According to r2SCAN meta-GGA, SnO2 (tetragonal, P42/mnm) with 3.12% Ti occupancy of the Sn site (8.6×10²⁰ cm⁻³) (regularly spaced neutral dopants, constrained to the pristine r2SCAN cell, no SO coupling) (remark: not checked against measurements) has a mean energy of the lowest Ti d level in the conduction band (above the valence band edge) of 2.92 eV, a bottom of the lowest Ti d level in the conduction band (above the valence band edge) of 2.84 eV, a top of the lowest Ti d level in the conduction band (above the valence band edge) of 3.06 eV, a filling of the lowest Ti d level in the conduction band of 0.0 % and a share on Ti of the lowest Ti d level in the conduction band of 79 %.

At the HSE06 on r2SCAN geometries level, Ti-substituted SnO2 (P42/mnm, Sn-site dopant fraction x = 4.17%, N_Ti = 1.1×10²¹ cm⁻³) (regularly spaced neutral dopants, constrained to the pristine r2SCAN cell, no SO coupling) (remark: not checked against measurements) shows a mean energy of the lowest Ti d level in the conduction band (above the valence band edge) of 4.27 eV, a bottom of the lowest Ti d level in the conduction band (above the valence band edge) of 4.23 eV, a top of the lowest Ti d level in the conduction band (above the valence band edge) of 4.30 eV, a filling of the lowest Ti d level in the conduction band of 0.0 % and a share on Ti of the lowest Ti d level in the conduction band of 74 %.